First-principles data

We ran r²SCAN on Mg$_2$HgZn$_2$Se$_5$(001) (#119) and found that its γ$_{surf}$ is 0.2 J/m².

When CaZn$_2$P$_2$(10$\bar{1}$1) (#164) is calculated with r2SCAN+rVV10, the γ$_{surf}$ is 0.7 J/m².

We ran r²SCAN on a (10-11) slab of ErFe6Ge6 (P6/mmm) and found that its γ$_{surf}$ is 1.4 J/m².

When the (21-30) surface of IrSb (P63/mmc) is calculated with r²SCAN, the γ$_{surf}$ is 1.1 J/m².

When Co$_2$Si$_3$(10$\bar{1}$2) (#194) (no spin) is calculated with r²SCAN, the γ$_{surf}$ is 1.8 J/m².

When ZrTiN$_2$(10$\bar{1}$4) (#166) is calculated with r²SCAN, the γ$_{surf}$ is 1.5 J/m².

We ran r2SCAN+rVV10 on Cu$_2$CdSnTe$_3$Se(001) (#8) (remark: may be polar) and found that its γ$_{surf}$ is 0.7 J/m².

When the (001) surface of NaZn2Al4 (Cmmm) is calculated with r²SCAN, the γ$_{surf}$ is 0.8 J/m².

When BiMoO$_4$($\bar{1}$11) (#2) is calculated with r²SCAN, the γ$_{surf}$ is 0.3 J/m².

When Y$_3$ZrO(100) (#221) is calculated with r²SCAN, the γ$_{surf}$ is 1.1 J/m².

When ScCo$_6$Ge$_6$(11$\bar{2}$2) (#191) is calculated with r²SCAN, the γ$_{surf}$ is 1.6 J/m².

We ran r²SCAN on Rb$_2$PtO$_2$(001) (#71) and found that its γ$_{surf}$ is 0.4 J/m².

We ran r²SCAN on Zr$_2$Ti$_2$C$_3$(101) (#12) and found that its γ$_{surf}$ is 2.0 J/m².

We ran r2SCAN+rVV10 on Ta$_4$BTe$_8$(100) (#55) and found that its γ$_{surf}$ is 0.4 J/m².

When Fe$_2$CuGe$_2$(010) (#51) is calculated with r²SCAN, the γ$_{surf}$ is 1.4 J/m².

We ran r²SCAN on ScSiH(041) (#63) and found that its γ$_{surf}$ is 1.0 J/m².

When Cd$_3$TeSe$_2$(11$\bar{2}$1) (#156) is calculated with r2SCAN+rVV10, the γ$_{surf}$ is 0.5 J/m².

We ran r²SCAN on the (123) surface of SrLa5In6 (Immm) and found that its γ$_{surf}$ is 0.8 J/m².

We ran r2SCAN+U on Mg$_3$MnO$_4$(100) (#65) and found that its γ$_{surf}$ is 1.0 J/m².

When Ca$_2$PdGa$_7$(100) (#115) is calculated with r²SCAN, the γ$_{surf}$ is 0.9 J/m².

We ran r2SCAN+rVV10 on Sr$_6$Nb$_2$O$_{11}$(10$\bar{2}$) (#1) and found that its γ$_{surf}$ is 1.2 J/m².

We ran r2SCAN+rVV10 on Pt$_4$Au$_5$(411) (#139) and found that its γ$_{surf}$ is 1.7 J/m².

We ran r²SCAN on TaGa$_2$(131) (#63) and found that its γ$_{surf}$ is 1.6 J/m².

When the (11-2) surface of YNiO3 (Pnma) is calculated with r²SCAN, the γ$_{surf}$ is 1.5 J/m².

When AgAl$_5$S$_8$(100) (#216) is calculated with r2SCAN+rVV10, the γ$_{surf}$ is 0.6 J/m².

When Sr$_4$SeS$_3$(100) (#221) is calculated with r²SCAN, the γ$_{surf}$ is 0.4 J/m².

When the (101) surface of Sc4O4TeS2 (Amm2) is calculated with r²SCAN (remark: may be polar), the γ$_{surf}$ is 0.5 J/m².

We ran r2SCAN+rVV10 on Pd$_2$Se$_3$(001) (#59) and found that its γ$_{surf}$ is 0.1 J/m².

When Na$_7$Cd$_5$(001) (#12) is calculated with r2SCAN+rVV10, the γ$_{surf}$ is 0.5 J/m².

When CaIrSn$_2$(041) (#63) is calculated with r2SCAN+rVV10, the γ$_{surf}$ is 1.1 J/m².

We ran r²SCAN on SrCo$_2$In$_9$(30$\bar{3}$1) (#191) (no spin) and found that its γ$_{surf}$ is 0.8 J/m².

When Ho$_3$S$_4$(010) (#65) is calculated with r²SCAN, the γ$_{surf}$ is 0.7 J/m².